Calculated properties

| formula | symmetry | theory | result | observed |
|---|---|---|---|---|
| TaULiO6 | P312 | DFT (r2SCAN) | formation energy -2.95 eV per atom | - |
| Cr3GaZn2O8 | R-3m | DFT (r2SCAN) | density ρ 5.58 g cm⁻³; energy above the convex hull of competing phases 5 meV/atom; atomization energy per atom 4.99 eV per atom | - |
| BaCo2P2O8 | P-3 | r²SCAN+U fit to orders, Monte Carlo | T_N from exchange constants fitted to spin-configuration energies 2 K | BaCo2P2O8 (trigonal BaMg2(AsO4)2 type, R-3): Néel temperature 7 K (polycrystal, collinear antiferromagnetic structure, k = [1/2,0,kz], coexisting with helical one) |
| VNiRb2Cl6 | Fm-3m | DFT (PBE) | density ρ 3.36 g cm⁻³; atomization energy per atom 3.36 eV per atom; electronic DOS g(EF) 0.87 per eV per atom | - |